Computed values

Calculations on Mn2Co3Ge (#194) with DFT-PBEsol yield a net magnetization of 1.7 μ_B/atom. Calculations on Mo4CoGaS8 (#216) with DFT-HSE06 yield a net magnetization of 0.1 μ_B/atom. With DFT-r2SCAN, we obtain for V4IrNi3 (#166) (pressurized to 6 GPa) a net magnetization of 0.3 μ_B/atom. With DFT-PBEsol, we obtain for Cr4Al2SiC (#187) (pressurized to 6 GPa) a net magnetization of 0.0 μ_B/atom. With PBEsol+SOC, we obtain for Fe2MnPd (#225) (pressurized to 5 GPa) a net magnetization of 2.0 μ_B/atom. With DFT-PBEsol, we obtain for Mg2MoO4 (#15) a net magnetization of 0.3 μ_B/atom. With DFT-PBEsol, we obtain for Cd2Mn2SSe3 (#1) (uniaxially strained by -1.2% along [001]) a net magnetization of 0.0 μ_B/atom. With DFT-HSE06, we obtain for MnCu14Sn (#123) (with the lattice vectors of MnNi14Sn) a net magnetization of 0.3 μ_B/atom.